| Compound | Theory | Activation energy (Ea) relative to the adsorbed reactant state [eV] |
|---|---|---|
| B–O bond cleavage in adsorbed BO on Mo(111), leaving B* and O* | RPBE//rev-vdW-DF2 | 0.87 |
| the reaction SiH2F* → SiH2* + F* on Si/Ti-terminated C54-TiSi2(131) (axes a < b < c) | RPBE//rev-vdW-DF2 | 0.11 |